DFT results

formula & symmetry & system & theory & remark & result \\
\hline
(733)-oriented As4S6 surface & Fd-3m & - & r2SCAN+rVV10 & - & surface energy per unit area 0.09 J/m² \\
Li6Cu4Zn4BeSi5S20 & I-4 & - & DFT (r2SCAN) & - & E_form -0.97 eV/atom \\
(20-21)-oriented Re3Co surface & P6_3/mmc & - & DFT (r2SCAN) & - & work function φ 5.07 eV \\
Pd19Tl5 & Pmm2 & - & DFT (r2SCAN) & - & bulk modulus B 151 GPa \\
Ca12Gd5AlTa6O36 & P-1 & - & DFT (r2SCAN) & the magnetic order is undecided & magnetization M 0.58 μ_B/atom \\
NaBaAlWO6 & F-43m & - & DFT (r2SCAN) & - & G 109 GPa; Young's modulus 273 GPa \\
CsAlW2O8 & R-3m & - & DFT (r2SCAN) & - & E_form -2.53 eV/atom \\
Zr5O4 & I4/m & - & DFT (r2SCAN) & - & E_form -2.36 eV/atom \\
W3TeSe5 & Cmc2_1 & - & G0W0 from r2SCAN (with r2SCAN's spin-orbit coupling added) & - & calculated minimum direct band gap (G0W0+SOC) 1.54 eV; calculated difference between the direct and fundamental band gaps (G0W0+SOC) 0.28 eV \\
(110)-oriented VNi12AuZn2 surface & I4/mmm & - & DFT (r2SCAN) & - & surface energy per unit area 2.23 J/m² \\
Hf3AlC2 & R-3m & neutral vacancy on the Al sublattice (VAl), Al-rich & DFT (r2SCAN) & - & energy of formation 2.90 eV \\
CuAl3O6 & P-1 & - & hybrid DFT (HSE06) & - & calculated E_gap 2.76 eV \\
(110)-oriented MnTi2O6 surface & P4_2/mnm & on: cation, u: Mn 0.8 & r2SCAN+U with 0.8 eV on Mn & with the H2O split & E_ads(H2O) on a metal or metalloid ion -1.58 eV; adsorption energy difference (H2O minus NH3) at a metal or metalloid cation site 0.15 eV \\
NaAg3O4 & P2_1/c & neutral vacancy on the O sublattice (VO), O-rich & DFT (r2SCAN) & - & energy of formation 1.41 eV \\
ZrTiSi4(BH4)8F16 & C222 & - & hybrid DFT (HSE06) & - & calculated fundamental gap including spin–orbit effects 5.50 eV \\
NbNiPt2 & I4/mmm & - & r2SCAN+rVV10 & - & cell volume per atom 14.4 Å^3/atom \\